a-Al2O3 (7.2 OH/nm²), reaction Mo(CO)6 → Mo(CO)5* + CO at a full inhibitor layer of 1-octanethiol (bound by OctSH + OH* → C8H17S* + H2O; 4.5 per nm²), 1.11 nm² cell / HSE06-D3(BJ)//r2SCAN+rVV10 (remark: not checked against measurements; from a constrained structure, not a true saddle; one patch of a glass that a learned potential made; the slab has a lower form) / apparent activation energy relative to the separated reactants 4.11 eV / activation energy from the adsorbed state 4.55 eV
amorphous SiO2, reaction Si-O + HCl → Si-Cl + H-O of one molecule with one Si-O bond, at one 1.63 Å bond picked for a low product, with the attacked Si bonded to 4 O, and the leaving O to 2 Si at an angle of 143° to the bond / PBE0-D3(BJ) on r2SCAN+rVV10 geometries (remark: barely checked against measurements; a learned potential made the glass; probably about 0.2 eV too low, to judge by coupled cluster on molecules) / transition-state energy relative to the gas-phase molecule and pristine glass 0.99 eV / activation energy relative to the molecule's lowest-energy state next to the bond 1.44 eV
bare TiN(100), reaction SiMe2(NMe2)2 → SiMe2(NMe2)* + NMe2* (dissociative adsorption), 1.16 nm² cell / r2SCAN+rVV10 (remark: this method missed its lab check on barriers; crowded by its periodic images) / TS energy vs. separated reactants -1.02 eV / Ea,rev 0.24 eV
hydroxylated monoclinic ZrO2 (-111) surface with a bridging OH density of 4.5 nm⁻², reaction [C4H10O3P]H* + Ru(EtCp)2 → [C4H10O3P]Ru(EtCp)* + EtCpH (Ru(EtCp)2 = bis(ethylcyclopentadienyl)ruthenium) at a full inhibitor layer of butylphosphonic acid (bound by BuPO3H2 + OH* → PC4H10O3* + H2O; 4.5 per nm²), 1.33 nm² cell / r2SCAN+rVV10 (remark: not checked against measurements; the reference layer relaxed to a lower form) / apparent activation energy relative to the separated reactants 2.26 eV / activation energy from the adsorbed state 3.06 eV / reaction energy with the products still adsorbed, referenced to the separated reactants 1.38 eV / reaction energy from the separated reactants to the separated products 2.38 eV